We ran LAK on r2SCAN geometries on an O atom (neighbours Ga at 1.85 Å (which has 4 O), In at 2.11 Å (5 O), In at 2.21 Å (6 O); 2.43 Å from the defect) at interstitial H (charge 0; as H on metal; nearest metals Zn at 1.7 Å, In at 2.1 Å, Ga at 2.7 Å, Zn at 2.8 Å and Ga at 3.0 Å) in amorphous phase of InGaZnO4 (270 K/ps quench) (remark: a learned potential made the glass; the structure isn't a minimum in HSE06; this form is never the stable one in HSE06) and found that its ¹⁷O a_iso is -30.3 MHz, its ¹⁷O hyperfine tensor eigenvalue closest to zero is -4.2 MHz, its ¹⁷O hyperfine tensor eigenvalue of second-largest magnitude is -4.7 MHz and its principal value of A(¹⁷O) with the largest magnitude is -81.8 MHz.